Simulation summary

When one impact of a neutral 25 eV Ar atom on α-cristobalite SiO2(101) with 4.9 single silanols per nm², after adding 4.9 HCl per nm² (normal incidence, aimed 0.1 Å from the highest Si atom, on a line passing 1.42 Å from Cl 2.3 Å above the top and 0.07 Å from H 0.8 Å above the top, slab at 0 K) is calculated with r2SCAN molecular dynamics (remark: the total energy wasn't well conserved; one trajectory, not a mean), the max. recoil energy (target Si atoms) is 2.48 eV, the max. recoil energy (target O atoms) is 1.22 eV, the max. recoil energy (target H atoms) is 0.63 eV and the max. recoil energy (target Cl atoms) is 7.83 eV.